Calculated properties

Q: What does r2SCAN ΔSCF on r2SCAN+rVV10 geometries give for a surface Cu atom (bonded to 9 Cu, and to Cl and Al of the adsorbate; 0.1 Å above the adsorbate-free surface's top heavy atom; one of 2 alike) beside intact adsorbed AlCl3 on clean Cu(111) (surface coverage 1.14 nm⁻²) (remark: its lab check passed, but had no case like this)?
A: The Cu 2p3/2 binding energy (referenced to the Fermi level, calibrated to one measured line) is 932.72 eV, the Cu 2p3/2 CLS relative to the substrate component is -0.08 eV, the ΔBE_initial(Cu 2p3/2) vs. substrate peak is -0.12 eV and the ΔBE_final(Cu 2p3/2) vs. substrate peak is 0.04 eV.

Task: estimate the ωB97X-D3(BJ) result for gas-phase ligand exchange between MoF₅ and BH₃ to form MoHF₄ and BH₂F.
Answer: entropy of reaction at 298 K and 1 bar 11.0 J/(mol K) and ZPE contribution to the enthalpy of reaction 4.8 kJ mol⁻¹